First-principles data

With LAK on r2SCAN geometries, we obtain for a Zn atom (bonded to 4 O; 3.97 Å from the defect) at an O vacancy holding two H (charge 0; as two H on metals; the missing O was bonded to 1 In, 1 Ga and 1 Zn; nearest metals Ga at 1.9 Å, Zn at 2.3 Å, In at 2.5 Å, Ga at 2.8 Å and Ga at 3.1 Å) in amorphous InGaZnO4 (remark: such values missed their lab check; a learned potential made the glass; includes a lasting rearrangement of the glass) a quadrupole coupling C_Q of ⁶⁷Zn of 23.0 MHz.